Simulation summary

r2SCAN run on Z-phase CrNNb, B dopant on a N site (B_N), 1 in 8 finished: lattice constant a = 3.028 Å, lattice constant c = 7.353 Å, mean distance from the doped site to its 6 nearest neighbours = 2.163 Å, change in volume per atom = 1.196 %
r2SCAN run on FePd8 (I4/mmm) finished: lattice constant a = 8.252 Å, lattice constant c = 3.882 Å, density = 11.40 g/cm³, mean distance to the nearest neighbour = 2.705 Å, shortest distance between two atoms = 2.690 Å
r2SCAN run on Ga2HgS2Se2 (C2) finished: lattice constant a = 7.962 Å, lattice constant b = 10.53 Å, lattice constant c = 5.654 Å
r2SCAN run on GaAl7P4As4 (P1) finished: lattice constant a = 3.944 Å, lattice constant b = 8.807 Å, lattice constant c = 10.43 Å
HSE06 run on FrH5Rb4 (Immm), F dopant on a H site (F_H) (site 1 of 3), 1 in 15 finished: lattice constant a = 4.306 Å, lattice constant b = 6.130 Å, lattice constant c = 21.57 Å, mean distance from the doped site to its 6 nearest neighbours = 3.005 Å, change in volume per atom = -1.504 %
r2SCAN run on La2P4Pt3Ru (P-4m2) finished: lattice constant a = 4.252 Å, lattice constant c = 9.747 Å
r2SCAN run on Ti2IrRhNi2Al2 (P-4m2), Hf substituting for Ti, 1 in 8 finished: lattice constant a = 4.256 Å, lattice constant c = 6.011 Å, mean distance from the doped site to its 8 nearest neighbours = 2.671 Å, change in volume per atom = 1.273 %
r2SCAN run on pyrochlore indium disilicate, Re dopant on an In site (Re_In), 1 in 8 finished: lattice constant a = 9.406 Å, mean distance from the doped site to its 2 nearest neighbours = 2.053 Å, change in volume per atom = -0.815 %